{"compound": "titanium orthosilicate", "space_group": "Cmmm, #65", "system": "(010)-oriented surface, 6.4 Å thick film", "method": "DFT-LDA", "remark": "doubtful: it includes the strain energy of another functional's geometry", "surface energy per unit area [J/m2]": 1.15}
{"compound": "C2Si", "space_group": "P3m1", "method": "HSE03", "theoretical energy band gap [eV]": 1.99}
{"compound": "In₃La₃TlGa₂", "space_group": "P3, #143", "system": "lead substituting for gallium (next to 3 In and 6 La), 1 out of 6", "method": "r2SCAN meta-GGA", "substitution energy [eV]": 0.00}
{"compound": "Ga₂CO", "space_group": "P3m1, #156", "system": "(112̄0)-oriented surface, 8.3 Å thick film", "method": "DFT (PBE)", "mean nearest-neighbor separation [Å]": 1.945, "slab thickness d between the centres of the outermost atoms [Å]": 7.016, "min. internuclear distance [Å]": 1.904}
{"compound": "CsPbBr2Cl", "space_group": "P4/mmm", "method": "DFT-LDA", "heat of formation [eV/atom]": -1.55}
{"compound": "Hf₃TaC₄", "space_group": "P4/mmm, #123", "system": "molybdenum substituting for tantalum, 1 out of 4", "method": "DFT (PBEsol)", "unit-cell edge length a [Å]": 3.225, "lattice parameter c [Å]": 9.083, "mean dopant-site bond length (CN = 6) [Å]": 2.264, "atomic volume change ΔΩ/Ω0 [%]": -0.429}
{"compound": "LiMnAs", "space_group": "P4/nmm", "method": "DFT (PBEsol)", "remark": "not the ground state", "unit-cell edge length a [Å]": 3.820, "lattice parameter c [Å]": 6.145, "density [g/cc]": 5.066, "mean nearest-neighbor separation [Å]": 2.425, "min. internuclear distance [Å]": 2.370, "experiment": "LiMnAs (LiMnP type, P4/nmm): density 4.02 g/cm³ (measured density)"}
{"compound": "hexagonal-diamond Ge", "space_group": "P63/mmc", "system": "(11-20) surface, 8.0 Å film, hydrogen-capped", "method": "PBEsol+D3(BJ)", "theoretical energy band gap [eV]": 1.58}